compound	case	method	remark	result
the Σ27 (115)[1-10] symmetric tilt grain boundary in rock-salt TaC	-	r2SCAN + Landauer transport	this method missed its lab check on pure metals' clean boundaries; may not be converged	specific resistance 1.96 fΩ m²; mean electron reflection probability 66.6 %; Landauer conductance per area 0.3399 ×10¹⁵ S/m²
Σ17 (223)[1-10] symmetric tilt grain boundary in rock-salt HfN	-	PBEsol + Landauer transport	the same calculation in r2SCAN missed its lab check on pure metals' clean boundaries; a lower structure may exist	specific resistance 2.87 fΩ m²; mean electron reflection probability 77.3 %; Landauer conductance per area 0.2691 ×10¹⁵ S/m²
Σ25 (710)[001] symmetric tilt grain boundary in fcc Ir	-	PBEsol + spin-orbit coupling + Landauer transport	the same calculation in r2SCAN missed its lab check	specific resistance 0.461 fΩ m²; mean electron reflection probability 47.1 %; Landauer conductance per area 1.021 ×10¹⁵ S/m²
Σ19 (116)[1-10] symmetric tilt grain boundary in fcc Rh	-	PBEsol + Landauer transport	the same calculation in r2SCAN missed its lab check; may depend on the cell's size; may include another fault beside the boundary	specific resistance 0.467 fΩ m²; mean electron reflection probability 52.4 %; Landauer conductance per area 1.123 ×10¹⁵ S/m²
Σ11 (441)/(-2-25)[1-10] asymmetric tilt grain boundary in fcc Al	-	LAK + Landauer transport	the same calculation in r2SCAN missed its lab check; a lower structure may exist	specific resistance 0.436 fΩ m²; mean electron reflection probability (incident from the (441) grain) 36.2 %; mean electron reflection probability (incident from the (-2-25) grain) 38.7 %; Landauer conductance per area 0.8580 ×10¹⁵ S/m²
C11b MoSi2(110)/O/C11b MoSi2(110) junction with 2.8 O atoms/nm²	bottom-to-top order, close-packed directions parallel	r2SCAN + Landauer transport	this method missed its lab check on sharp joins of pure metals; an idealized interface; sensitive to the cell, as the crystal has few channels	specific resistance 2.56 fΩ m²; mean electron reflection probability 22.4 %; Landauer conductance per area 0.08716 ×10¹⁵ S/m²
the hcp Ru(0001) / 7 Si atoms per nm² / hcp Ru(0001) junction	listed from the bottom up, close-packed rows parallel	PBEsol + Landauer transport	the same calculation in r2SCAN missed its lab check on sharp joins of pure metals; an idealized interface; a lower structure may exist	specific resistance 0.756 fΩ m²; mean electron reflection probability 56.1 %; Landauer conductance per area 0.7420 ×10¹⁵ S/m²
the hcp Ru(0001) / W-terminated W5Si3-type W5Si3(110) junction	listed from the bottom up, matched at 16:3 surface cells, strained by up to 0.9%, each crystal's close-packed rows turned from the last one's by 9°	LAK + Landauer transport	the same calculation in r2SCAN missed its lab check on sharp joins of pure metals; an idealized interface; may not be converged; a lower structure may exist	specific resistance 2.30 fΩ m²; mean electron reflection probability (incident from the lower Ru) 83.9 %; mean electron reflection probability (incident from the upper W5Si3) 41.7 %; Landauer conductance per area 0.2735 ×10¹⁵ S/m²